First-principles data

ordered PdTe0.5S1.5 (P21, #4) / DFT-PBE / mean distance from Te to its 4 nearest neighbours: 2.644 Å / mean distance from S to its 4 nearest neighbours: 2.575 Å
Li4TeSeO8 (Amm2) / DFT-PBEsol / mean distance from Te to its 4 nearest neighbours: 1.836 Å
Mg2Cd6Se4TeS3 (Cm, #8) / DFT-PBEsol / mean distance from Te to its 4 nearest neighbours: 2.746 Å / mean distance from S to its 4 nearest neighbours: 2.522 Å
Ge2BiSbTeSe4 (Cm) / DFT-PBEsol / mean distance from Te to its 4 nearest neighbours: 2.963 Å / mean distance from Se to its 4 nearest neighbours: 2.826 Å
Ba2WTeO8 (I-4) / DFT-PBEsol (remark: doubtful) / mean distance from Te to its 4 nearest neighbours: 1.839 Å
ordered CdTe0.5Se0.5 (Cm, #8) / DFT (r2SCAN) / mean distance from Te to its 4 nearest neighbours: 2.815 Å
TiSn3S4TeSe3 (Cm, #8) / DFT (r2SCAN) / mean distance from Te to its 4 nearest neighbours: 3.030 Å / mean distance from Se to its 4 nearest neighbours: 2.899 Å
Mg2Cd2HgTe3Se2 (C2, #5) / DFT (r2SCAN) / mean distance from Te to its 4 nearest neighbours: 2.810 Å / mean distance from Se to its 4 nearest neighbours: 2.659 Å